r2SCAN ΔSCF on HSE06 geometries predicts that a Si atom (bonded to 1 N at 1.88 Å and 2 C at 2.03 to 2.05 Å; 0.0 Å from the defect's centre; 0.4 Å into the 4H-SiC from the interface) at a Si dangling bond (backed by two C and one N) (charge -1; 0.4 Å into the 4H-SiC from the interface) in a stack of nitrided SiO2/4H-SiC(11-20) (remark: atoms' shifts narrowly missed their lab check; one small model of the interface; the frozen core made Si's shifts 12% too large in test molecules) has a Si 2p BE shift vs. the same atom without the defect of -2.12 eV. PBEsol ΔSCF on HSE06 geometries gives a Si atom (bonded to 3 O at 1.62 to 1.63 Å and 1 Si at 2.55 Å; 1.3 Å from the defect's centre; 5.3 Å into the amorphous SiO2 from the interface) at an O vacancy (charge 0; 5.5 Å into the amorphous SiO2 from the interface) in a stack of SiO2/Si(110) (remark: atoms' shifts narrowly missed their lab check; one small model of the interface; the frozen core made Si's shifts 12% too large in test molecules; includes this model's interface dipole) a ΔBE(Si 2p) vs. the interior mean of defect-free Si of 3.27 eV, a Si 2p core-level shift in the initial-state approximation, relative to the average for atoms inside the silicon in the absence of the defect of 1.47 eV and a Si 2p final-state shift, referenced to the mean peak position in the interior of the pristine Si of 1.80 eV. HSE06 ΔSCF on r2SCAN geometries gives a substitutional niobium atom (NbSi) in c-silicon (charge +1, atom: Si with 3 Si at 2.42 Å and 1 Nb at 2.77 Å, 2.8 Å from the defect) (remark: such values missed their lab check; one k-point can split like atoms by about 0.3 eV; the frozen core may make Si's shifts 10 to 20% too large) a ΔE_B(Si 2p) relative to the perfect crystal of 0.28 eV. HSE06 ΔSCF gives a Si atom (bonded to 4 O at 1.61 to 1.63 Å; 4.9 Å from the defect's centre; 5.0 Å into the amorphous SiO2 from the interface) at a Si dangling bond (backed by three O) (charge 0; spin moment 1 μB; 4.3 Å into the amorphous SiO2 from the interface) in a stack of SiO2 on Si0.75Ge0.25(110) strained to Si (remark: atoms' shifts narrowly missed their lab check; one small model of the interface; the mean of any spin-split line; the frozen core made Si's shifts 12% too large in test molecules; includes this model's interface dipole) a Si 2p binding energy minus its average over interior sites of the Si0.75Ge0.25 without the defect of 3.95 eV. PBEsol ΔSCF on r2SCAN geometries gives Sb on Hf's site in HfSiO4 (I41/amd) (charge -1, atom: Si with 4 O at 1.61 to 1.63 Å, 3.0 Å from the defect) (remark: such values missed their lab check; the frozen core may make Si's shifts 10 to 20% too large) a ΔE_B(Si 2p) relative to the perfect crystal of -0.48 eV. PBEsol ΔSCF on r2SCAN geometries predicts that a vacancy of O next to a vacancy of O in Si2N2O (Cmc21) (charge -2, atom: Si with 3 N at 1.75 to 1.96 Å and 1 Si at 2.31 Å, 1.3 Å from the defect) (remark: such values missed their lab check; the frozen core may make Si's shifts 10 to 20% too large) has a ΔE_B(Si 2p) relative to the perfect crystal of -2.79 eV.